DFT results

compound & symmetry & system & functional & remark & result \\
\hline
gaseous RuI2(CO) & - & name: carbonyldiiodoruthenium & binary-encounter-Bethe (BEB) theory on Hartree-Fock orbitals with an ωB97M-V threshold & not checked against measurements; Hartree-Fock's electronic state may differ from DFT's & total electron-impact ionization cross section at 10 eV 0.173 Å²; total electron-impact ionization cross section at 12 eV 1.66 Å²; total electron-impact ionization cross section at 15 eV 4.44 Å²; total electron-impact ionization cross section at 20 eV 8.30 Å²; total electron-impact ionization cross section at 30 eV 13.2 Å²; total electron-impact ionization cross section at 50 eV 16.4 Å² \\
intermediate in the aqueous cleavage of the Ga-N bond of Ga(OH)2(H2O)-NHGa(OH)2(H2O) (a cluster model of GaN) by HF with H3O⁺ & - & 3 further explicit waters, etchant at 1 mol/L, its parts already together, a path on which the metal first binds the new group; at this point: with the bond whole and a new group other than water on the metal & B3LYP-D4/C-PCM & - & Ga-N distance (bond to the leaving group) 1.956 Å; Ga-F distance (new bond) 1.815 Å; angle between the new bond and the bond to the leaving group 125 degrees \\
isolated silver atom on a free-standing hexagonal BN monolayer with a single boron vacancy & - & - & RPBE on r2SCAN+rVV10 geometries & not checked against measurements; assumes that the spin changes freely; leaving the opening costs more & barrier to pass through the sheet from where it lands 1.29 eV \\
rutile TiO2 & - & (101) film strained 50% of the way to the lattice of IrO2, space group P21/c, the ideal rutile cell's axes, single domain at 0 K and fixed strain & r2SCAN+rVV10 with PBEsol's Born charges and ε∞ & this method missed its lab check; undoped rutile TiO2 comes out much too soft & permittivity between fields of ±1 MV/cm (normal to the film) 263; polarization induced by 1 MV/cm (normal to the film) 23.23 μC/cm²; energy density stored at 1 MV/cm (normal to the film) 10.11 J/cm³ \\
Si(110) surface covered with adsorbed hydrogen & - & reaction BH3(g) + H* → BH2* + H2(g) (exchange with a surface group; the two bonds swap partners) at a surface Si atom, surface cell area 1.25 nm² & rev-vdW-DF2//r2SCAN+rVV10 & not checked against measurements; a higher saddle may lie on the way; no saddle was found & activation barrier (from the adsorbed state) 0.78 eV \\
SiClCH3* ⟶ CH3* + SiCl* dissociation on the mixed Ru/Si-terminated (110) facet of RuSi (CsCl type) & - & - & harmonic transition-state theory on rev-vdW-DF2 & this method missed its lab check on barriers & log10 of the forward rate constant in s⁻¹ (200 °C) 0.2; log10 of the forward rate constant in s⁻¹ (300 °C) 2.4; log10 of the forward rate constant in s⁻¹ (400 °C) 3.9; log10 of the backward rate constant in s⁻¹ (300 °C, per site at unit coverages) 8.3 \\
single hydrogen atom on the (100) face of copper & - & - & transition-state theory on PBEsol with r2SCAN+rVV10's prefactor & the same calculation in r2SCAN+rVV10 missed its lab check on barriers & rate per path of hopping in the easiest direction (25 °C) 2e+09 s⁻¹; rate per path of hopping in the easiest direction (100 °C) 1.1e+10 s⁻¹; rate per path of hopping in the easiest direction (250 °C) 7e+10 s⁻¹ \\
layered hexagonal (held flat) AlN with B on 16.7% of the cation sites, with the dopants filling whole columns along c & - & stress-free, Al40B8N48 cell & HSE06 on r2SCAN+rVV10 geometries & not checked against measurements & highest filled level relative to the wurtzite phase's (aligned at the anions) 2.15 eV; lowest empty level relative to the wurtzite phase's (aligned at the anions) -0.18 eV \\
solution-phase reaction HCl + Si(OH)$_3$(OSiF$_3$) → SiF$_3$Cl + Si(OH)$_4$ (solvent: water) & - & solutes in molecular (undissociated) form, 1 M in pure water, implicit solvation only & DLPNO-CCSD(T)/CBS//B3LYP-D4 plus ωB97M-V/SMD solvation & checked against only a few measurements & Gibbs energy of reaction at 25 °C 33.9 kJ/mol \\
bond scission of adsorbed Al(C2H5)Cl2 that gives AlCl2* and C2H5* on the Al-terminated (110) surface of Al3Ti & - & - & r2SCAN+rVV10//rev-vdW-DF2 & this method puts whole depositions too far uphill & reaction energy (each species adsorbed separately) 0.39 eV \\
two-atom system of uncharged In and Re in free space & - & zero of energy at infinitely separated atoms, lowest electronic state obtained & scalar-relativistic LDA & not checked against measurements; lacks spin-orbit coupling, which matters here & interaction energy (1.8 Å apart) 7.462 eV; interaction energy (2 Å apart) 1.523 eV; interaction energy (2.2 Å apart) -0.841 eV; interaction energy (2.4 Å apart) -1.764 eV \\
SiH$_4$/anatase-TiO$_2$(001), clean surface & - & coverage 0.78 per nm², reacted: split into SiH3 (on O) and H (on Ti), 1 Si-H bond opened & HSE06-D3//r2SCAN+rVV10 & not checked against measurements; the real surface's reconstruction is left out; other products may be lower & reactive adsorption energy from the gas (negative if exothermic) -1.70 eV \\
reactant complex of the gas-phase ligand exchange Ir(Me-amd)(CO)2 + BH3 → IrH(CO)2 + BH2N(C(CH3)(NCH3))(CH3) & - & singlet; Me-amd: N,N'-dimethylacetamidinate & ωB97X-D3(BJ) & - & entropy at 298 K and 1 bar relative to the separated reactants -171.5 J/(mol K); total Hirshfeld charge on the first reactant's atoms 0.43 e \\
oxygen vacancy near the HfO$_2$/Si(001) interface & - & 0.3 Å into the amorphous HfO2 from interface 1, the upper (001) face of Si against HfO2, total charge 0, reaction: among the atoms of the O vacancy + H2, a step that breaks Si-H, Si-H and O-Hf and forms Si-H and Si-H & r2SCAN+rVV10 & one path at one site in one model; not checked against measurements & energy of the initial state relative to the neutral site alone and H2 in the gas -0.16 eV; energy of the final state relative to the neutral site alone and H2 in the gas 0.15 eV \\
the CsCl-type RhAl(110) / 4 atomic planes of hcp Ru(0001) / CsCl-type RhAl(110) junction & - & listed from the bottom up, matched at 5:10:5 surface cells, strained by up to 3.3%, close-packed rows parallel & PBEsol + Landauer transport & the same calculation in r2SCAN missed its lab check on sharp joins of pure metals; an idealized interface & specific resistance 3.82 fΩ m²; mean electron reflection probability 61.6 %; Landauer conductance per area 0.1612 ×10¹⁵ S/m² \\
zinc-blende Si$_{0.5}$Ge$_{0.5}$ & - & Ge$_{\mathrm{i}}$, ordered alloy, total magnetic moment 1 μB for q = +1 and 0 μB for q = 0, metastable configuration for q = +1 & HSE06 hybrid DFT & one charge is never the lowest (negative U); the same atoms are lower as another defect; such values missed their lab check & relaxation energy (charge +1, from the geometry of charge 0) 0.28 eV; relaxation energy (charge 0, from the geometry of charge +1) 0.44 eV \\
Ge & Fd-3m, cubic & slip by 1/2[1-10] on the (111) plane, shuffle-set slip & HSE06 on r2SCAN geometries & not checked against measurements; the cell has little or no gap & unstable stacking fault energy (also relaxed sideways) 1527 mJ/m² \\
fragmentation of adsorbed SiBr$_3$N(CH$_3$)$_2$ into N(CH$_3$)$_2$ and SiBr$_3$ adspecies on Si-terminated t-MoSi$_2$(112) & - & - & RPBE//rev-vdW-DF2 & only an estimate, as no saddle converged; the reactant is unbound in this method, so this means little & activation barrier from the adsorbed reactant 0.81 eV \\
dissociation of adsorbed CH$_3$NCH$_2$ into adsorbed CH$_2$NCH$_2$ and an adsorbed H atom on Ni-terminated δ-Ni$_2$Si(100) (axes b < a < c) & - & - & optB88-vdW//rev-vdW-DF2 & not checked against measurements & reaction energy (each species adsorbed separately) 0.44 eV \\
gas-phase dissociation ZrCl4(NHMe2) → ZrCl4 + HNMe2 & - & - & r2SCAN-D4//ωB97X-D3(BJ) & not checked against measurements & bond dissociation energy at 0 K 1.03 eV \\
[VOCl(OH)$_2$(H$_2$O)]⁻ anion in water & - & trigonal bipyramidal, doublet & B3LYP-D4/C-PCM with no outer waters & - & highest harmonic wavenumber 3812 cm-1 \\
amorphous 2:1:1 indium-gallium-zinc oxide & - & O atom (bonded to 3 In and 1 Ga; 3.38 Å from the defect) at an O vacancy holding two H (charge 0; as two H on metals; the missing O was bonded to 2 In and 2 Zn; nearest metals Zn at 2.0 Å, In at 2.1 Å, In at 2.2 Å, Zn at 2.5 Å and Zn at 3.4 Å) & LAK on r2SCAN geometries & such values missed their lab check; a learned potential made the glass & quadrupole coupling C_Q of ¹⁷O -3.46 MHz \\
180° domain wall on the (11-20) plane in wurtzite CdS & - & armchair-type inversion domain boundary (IDB) & r2SCAN+rVV10 & this method missed its lab check & expansion across the wall 12 pm \\
the aqueous cleavage of the Ge-Si bond of Ge(SiH3)(OH)2-SiH3 (a cluster model of SiGe) by HCl & - & 3 further explicit waters, etchant at 1 mol/L, its parts already together, direct path with no adduct & B3LYP-D4/C-PCM & this method missed its lab check; ωB97M-V's barriers for Ge and SiGe are far above those from measured etch rates & Gibbs energy rise at 25 °C (between the two points that set ωB97M-V's barrier) 157.5 kJ/mol \\